rev-vdW-DF2 run on 3-layer stack of BN in Ab Ca Ab stacking, site order: bottom to top, uppercase = anion (remark: not checked against measurements) finished: theoretical band gap Eg = 4.40 eV
HSE06 on r2SCAN+rVV10 geometries run on rutile TiO2 with 7 Sn for Ti in 8 formula units, one quasi-random cell, stress-free, space group Immm (remark: not checked against measurements) finished: theoretical band gap Eg = 3.46 eV
LDA run on zinc blende AlN with Hf on 4.17% of the cation sites and C on 4.17% of the anion sites, stress-free, one quasi-random Al46Hf2C2N46 cell (remark: the same calculation in HSE06 missed its lab check) finished: theoretical band gap Eg (counting any defect levels) = 2.53 eV
LDA run on polar o-ZrO₂ with 9.38% of the cations replaced by Ti, unstressed, disorder represented by a single Zr₂₉Ti₃O₆₄ quasirandom cell (remark: not checked against measurements) finished: theoretical band gap Eg (counting any defect levels) = 3.01 eV